Simulation summary

DFT-r2SCAN run on YScInN3 (P3m1) finished: elastic Debye temperature θ_D = 591.2 K
PET-OMAD-S (machine-learned potential) run on InGa2AlSb4 (Pm) finished: elastic Debye temperature θ_D = 233.8 K
DFT-PBEsol run on GaIn2O6Sc (R3) finished: elastic Debye temperature θ_D = 497.0 K
DFT-r2SCAN run on ordered PbHf0.5Ti0.5O3 (P4mm) finished: elastic Debye temperature θ_D = 331.8 K
DFT (LDA) run on LuO3Y (P3m1) finished: elastic Debye temperature θ_D = 380.5 K
DFT-PBE run on AgCl2Na (P4/mmm) finished: elastic Debye temperature θ_D = 206.1 K
CHGNet 0.3.0 (machine-learned potential) run on WMoS3O (P1) finished: elastic Debye temperature θ_D = 307.6 K
DFT-PBE run on Sc3InN4 (Pm-3m) finished: elastic Debye temperature θ_D = 712.2 K